Compound, Symmetry, Method, Remark, top zone-centre optical mode [1/cm]
antifluorite Rb2Te, -, DFT-PBEsol, without LO-TO splitting, 83
trigonal CdPb2STe2, P-3m1, DFT-PBEsol, without LO-TO splitting, 186
tetragonal TaTiSi2, P4/mmm, DFT-PBEsol, without LO-TO splitting, 397
TaReMoP3, P-6, DFT-PBEsol, without LO-TO splitting, 433
tetragonal Mo2Ti, I4/mmm, DFT-PBE, without LO-TO splitting, 259
cubic SnAuCd2, F-43m, PET-OMAD-S (machine-learned potential), without LO-TO splitting, 106
MgZn3Se4, I-42m, DFT-PBEsol, without LO-TO splitting, 292
cubic ordered Ga0.25Al0.75As, P-43m, DFT-PBEsol, without LO-TO splitting, 372